r2SCAN+U predicts that BaMn(SO4)2 (R-3, rhombohedral) (temperature: 300 K) has a lattice contribution to the thermal conductivity along a within one grain of size 100 nm of 1.9 W m-1 K-1, a single-grain lattice thermal conductivity κ_l (b axis, 100 nm grain) of 1.9 W m-1 K-1 and a κ_L along c in a single 100 nm grain of 1.4 W m-1 K-1.